DFT results

Rb2ScSbSe4 (space group R-3m, rhombohedral) / G0W0 from r²SCAN (with r²SCAN's spin-orbit coupling added) / theoretical least direct gap by G0W0 with spin-orbit coupling 2.19 eV / theoretical excess of the least direct gap over the band gap by G0W0 with spin-orbit coupling 0.52 eV
Hf4Zr3GeO16(001) surface (space group I-4m2, tetragonal) / r²SCAN / surface energy 1.61 J/m2
half-Heusler MnNiSb (space group F-43m), (111) surface / r²SCAN / surface energy 1.38 J/m2
Bi2CoTe5 (space group P1, triclinic) / r²SCAN+rVV10 / volume 30.9 Å³/atom